DFT results

When Zr(NH$_2$)$_3$Cl + NH$_3$ → Zr(NH$_2$)$_4$ + HCl (gas-phase protonolysis) is calculated with ωB97X-D3(BJ), the r(Zr–N) for the bond formed in the first product is 2.05 Å, the MBO of the newly formed Zr–N bond in product 1 is 0.96, the Hirshfeld partial charge on the Zr atom of the first product is 0.77 e, the new H–Cl bond length in the second product is 1.28 Å and the H-Cl Mayer BO (bond formed, product 2) is 0.99.